Computed values

Compound; Symmetry; Functional; net magnetization [μB per atom]
BiO2; C2/c; r²SCAN+D4; 0.00
weberite-type Na₂Te₂O₇; -; DFT (r2SCAN); 0.00
HgZn₄BeTe₆; C222, No. 21; r²SCAN+rVV10; 0.00
Ni₃InPbS₂; R3̄m, No. 166; DFT (r2SCAN); 0.00